Simulation summary

Formula  Symmetry  Case  Theory  Remark  Result  experiment
Zr2Ni2Sn  P42/mnm  (100) surface, 7.0 Å film  SOGGA  -  workfunction 3.69 eV  -
NiV₂F₁₂  #2  -  rVV10  -  calculated energy band gap 1.06 eV  -
Ti2Mo2CN3  P3m1  Sn substituting for Ti (next to 3 C and 3 N), 1 in 8  PET-OMat-S (machine-learned potential)  -  substitutional energy 5.29 eV  -
Ti4W  P21/m  (001) surface, 13.8 Å film  hybrid DFT (HSE06)  -  electronic density of states near the Fermi level (within about 0.2 eV) 0.716 states/eV per atom  -
TiMo  #59  (100)-oriented surface, 11.1 Å thin film  HISS  doubtful: it includes the strain energy of another functional's geometry  surface energy per unit area 2.64 J/m^2  -
VPd  #62  (110)-oriented surface, 9.8 Å thin film  DFT (r2SCAN)  doubtful  electron spin polarization in an energy window around E_F 23.08 %; max. atomic spin moment m_s 2.369 μB  -
Ba₂LaTi₃O₉  #10  Hf_Ti center (site 2 of 2), 1 of 6 replaced  DFT (PBEsol)  -  substitutional energy -0.33 eV  -
BaPt₂Sb₂  #12  -  HSE03  -  calculated energy band gap 0.00 eV  band gap 0 eV (monoclinic variant of CaBe2Ge2 type, a metal, no gap)